- BiBaLiTe (P4/nmm): r²SCAN+rVV10 density 6.29 g/cm³, energy above competing phases -6 meV/atom, cohesive energy 3.51 eV/atom, states at Fermi level 0.11 per eV per atom